Formula & Symmetry & System & Functional & Remark & Result & measured \\
\hline
tetragonal Al$_4$Co$_5$Cu & P4/mmm, no. 123 & under 5 GPa pressure & DFT (r2SCAN) & - & change in volume -2.827 % & - \\
rhombohedral CuPtSn$_6$ & R$\bar{3}$, no. 148 & lattice fixed to that of PtAgSn$_6$ & DFT-LDA & - & density of states within about 0.2 eV of the Fermi level 0.472 states/eV per atom & - \\
monoclinic MgO$_8$V$_3$ & C2/m, no. 12 & - & DFT (PBEsol) & - & volume 11.9 Å³ per atom & - \\
orthorhombic MnPd$_7$ & Cmmm, no. 65 & - & PBEsol+DMFT & - & largest lasting moment of a d shell in the paramagnet 4.123 μB; largest instantaneous moment of a d shell 4.199 μB & - \\
tetragonal Ag$_4$F$_2$S & I4/mmm, no. 139 & - & HSE06+D3 & - & volume 19.6 Å³ per atom & - \\
Ru3Co3Pt2Ni2 & P4mm & - & DFT (PBEsol) & - & theoretical band gap 0.00 eV & - \\
NbS2 & R-3m & - & r²SCAN+SOC & - & density of states within about 0.2 eV of the Fermi level 0.617 states/eV per atom; mean Fermi velocity 4.361 10⁵ m/s & - \\
tetragonal CdMgS$_2$ & P4/mmm, no. 123 & under 6 GPa pressure & BLYP & - & volume 19.0 Å³ per atom & - \\
tetragonal Pb$_2$SSe & P4/nmm, no. 129 & - & r²SCAN+rVV10 & - & volume 27.7 Å³ per atom & - \\
tetragonal Al$_2$NiRu$_2$ & I4mm, no. 107 & -1.2% uniaxial strain parallel to [001] & DFT (PBEsol) & - & volume 12.7 Å³ per atom & - \\
cubic Mn$_4$N & Pm$\bar{3}$m, no. 221 & - & WC & doubtful & net magnetic moment 0.31 μB per atom & saturation moment per atom = 0.2 μB \\
rhombohedral Cu$_2$In$_2$Pd$_3$ & R$\bar{3}$m, no. 166 & (0001) plane strained biaxially by -1% & DFT (PBEsol) & - & volume 15.2 Å³ per atom & - \\